Calculated properties

Task: estimate the r²SCAN+rVV10 result for a surface Ru atom (bonded to 9 Ru, and to Co of the adsorbate; level with the adsorbate-free surface's top heavy atom; one of 3 alike) beside the adsorbed product of the step Co(C5H5)(CO)* → Co(C5H5)* + CO* (earlier: CoCp(CO)2 dissociates at its bond to CO) on pristine ruthenium (0001) substrate (surface coverage 0.99 nm⁻²) (remark: not fully relaxed in its magnetic state; may be in another magnetic state; the product may have lower forms).
Answer: shortest bond length Ru-Ru 2.56 Å, longest bond length Ru-Ru 2.90 Å and bond length Ru-Co (to the adsorbate) 2.39 Å